Computed values

fluorinated m-HfO2(-111) at a coverage of 18.3 F atoms nm⁻², surface F atom (bonded to Hf, and to Hf of the adsorbate; 0.5 Å above the adsorbate-free surface's top heavy atom) beside intact adsorbed HfCp(NMe2)3, adsorption density 0.76 nm⁻² / r²SCAN on r²SCAN+rVV10 geometries (remark: the surface is metastable, as it has a lower form; a bond of the surface opens) / net Bader charge of the fluorine atom in the ground state: -0.75 e / QTAIM charge of F in the presence of the core hole, including the hole's charge: -0.02 e